Computed values

Compound, Symmetry, System, Method, Result
CdZn3Se2Te2, Cm, +2.4% biaxial strain in the (001) plane, DFT (r2SCAN), calculated lowest direct band-gap energy E_dir 0.973 eV
Al2Cu3Ni, "P-3m1, trigonal", -, EAM (force field), elastic modulus C44 22.76 GPa; isotropic Poisson ratio (VRH) 0.362; longitudinal sound speed in the polycrystalline material 4.237 km/s; shear sound speed (polycrystalline) 1.972 km/s; θD^el 278.7 K
V2GaC, P63/mmc, +3% biaxial strain in the (0001) plane, DFT (PBEsol), mean atomic volume 12.0 Å^3/atom
Ga4PSb3, Cmmm, -, DFT (PBEsol), ΔHf 0.02 eV/atom